AgCuSn2 (space group Pmma); SevenNet-l3i5 (machine-learned potential); ΔE_f: 0.02 eV per atom
TiO2-II (space group Pbcn), +2.4% biaxial strain in the (010) plane, other dimensions held; PET-OMat-S (machine-learned potential); strain energy per atom: 18.00 meV atom⁻¹; average in-plane stress (tensile positive): 10.95 GPa